First-principles data

We ran r2SCAN+rVV10 on a single aluminum adatom on Al(111) under a 3% biaxial compressive strain and found that its distance to the nearest Al atom (at its lowest site) is 2.67 Å, its height above the clean surface's outermost atom (at its lowest site) is 2.09 Å, its magnitude of its Hirshfeld spin moment (at its lowest site) is 0.00 μB and its energy in the hcp hollow less that in the fcc hollow is -0.025 eV.